Formula; Space group; Theory; Result
Tl2CaTa2O7; C2/m; r²SCAN+rVV10; "hole effective mass at 2° from the normal to the bc plane 1.0 m₀; hole effective mass along the b axis 1.2 m₀; hole eff. mass (2° from c) 1.8 m₀"
CuP4S3Br; P-1; r²SCAN+rVV10; "effective hole mass 4° away from the [110] direction 1.2 m₀; hole effective mass m_h* at 19° from [100] 1.7 m₀"
PtS2; Pnma; r²SCAN; "effective hole mass parallel to a 0.76 m₀; effective hole mass along the crystallographic c axis 1.5 m₀; hole effective mass along the b axis 2.3 m₀"
FeSi4As4; P1; r²SCAN; "effective hole mass 16° away from the [1−10] direction 1.3 m₀; effective hole mass 5° away from the [011] direction 2.6 m₀; effective hole mass 25° away from the [11−1] direction 4.0 m₀"
CsNa5Sb2; Immm; r²SCAN+rVV10; "effective hole mass parallel to a 0.38 m₀; hole effective mass along the b axis 1.3 m₀; effective hole mass along the crystallographic c axis 13 m₀"
SrAt2·2H2O; C2/c; r²SCAN; "effective hole mass along the crystallographic c axis 0.28 m₀; hole effective mass along the b axis 1.9 m₀; effective hole mass m_h along the reciprocal axis a* 11 m₀"
TaP4S4Cl5; P-1; r²SCAN+rVV10; "effective hole mass 5° away from the [110] direction 1.9 m₀; effective hole mass 14° away from the [1−10] direction 2.7 m₀; effective hole mass along the ab-plane normal 47 m₀"
C8H2Cl2O4Zn; P2_1/c; r²SCAN+rVV10; "effective hole mass along the crystallographic c axis 3.1 m₀; hole effective mass along the b axis 4.0 m₀"
Ba3AlP3; Pnma; r²SCAN+rVV10; "hole effective mass along the b axis 0.64 m₀; effective hole mass along the crystallographic c axis 1.9 m₀; effective hole mass parallel to a 7.3 m₀"
CsAg2Br3; Cmcm; r²SCAN+rVV10; "effective hole mass parallel to a 1.6 m₀; hole effective mass along the b axis 2.3 m₀; effective hole mass along the crystallographic c axis 5.5 m₀"
RbK2LiH4; Cmcm; r²SCAN; "effective hole mass parallel to a 3.4 m₀; effective hole mass along the crystallographic c axis 7.5 m₀; hole effective mass along the b axis 9.4 m₀"
CeHCl2; P6_3/mmc; r²SCAN+rVV10; effective hole mass parallel to the ab plane 30 m₀
GaF3·3H2O; R3m; r²SCAN+rVV10; "effective hole mass parallel to the ab plane 17 m₀; effective hole mass along the crystallographic c axis 2.6 m₀"
CdUMoO6; P4_2nm; r²SCAN+U; "effective hole mass parallel to the ab plane 4.1 m₀; effective hole mass along the crystallographic c axis 1.1 m₀"
K4SnO4; P-1; r²SCAN; "effective hole mass 15° away from the [110] direction 8.3 m₀; effective hole mass 21° away from the [1−10] direction 12 m₀; hole eff. mass (14° from c) 16 m₀"
Cs3GaU3S8; R-3m; r²SCAN+rVV10; "effective hole mass parallel to the ab plane 1.0 m₀; effective hole mass along the crystallographic c axis 36 m₀"
CsYMnS3; Cmcm; r²SCAN+rVV10; "effective hole mass parallel to a 4.0 m₀; hole effective mass along the b axis 5.4 m₀; effective hole mass along the crystallographic c axis 5.6 m₀"
C32H36FeN4; P-1; r²SCAN+rVV10; hole effective mass m_h* at 5° from [100] 21 m₀
Na3Ag3NiF8; R-3m; r²SCAN+U; "effective hole mass parallel to the ab plane 16 m₀; effective hole mass along the crystallographic c axis 6.9 m₀"
CO2; P4_2/mnm; r²SCAN+rVV10; effective hole mass parallel to the ab plane 2.0 m₀
KSrBeCl5; C2/c; r²SCAN+rVV10; "effective hole mass parallel to a 2.9 m₀; hole effective mass along the b axis 9.5 m₀; effective hole mass along the ab-plane normal 16 m₀"
Ba7SiO4(BO3)3Br; P6_3mc; r²SCAN; effective hole mass along the crystallographic c axis 4.5 m₀
TaCl2F2; Immm; r²SCAN+rVV10; effective hole mass along the crystallographic c axis 2.3 m₀
BaSrMgSbP; Cmc2_1; r²SCAN+rVV10; "effective hole mass parallel to a 0.24 m₀; hole effective mass along the b axis 1.5 m₀; effective hole mass along the crystallographic c axis 1.8 m₀"